v2-sregTM predicts that a neutral Sn-on-Te antisite (next to 2 Re and 1 Sn) in rhombohedral Re3SnS4Te4 (R3m) (supercell of 24 atoms) has a density of states N(E) averaged over approximately EF ± 0.4 eV of 0.419 states/eV per atom.

SG4 predicts that a neutral Al-on-Mn antisite in tetragonal CaMn4Al8 (I4/mmm) (supercell of 26 atoms) (remark: not the ground state; doubtful) has a density of states N(E) averaged over approximately EF ± 0.4 eV of 0.661 states/eV per atom.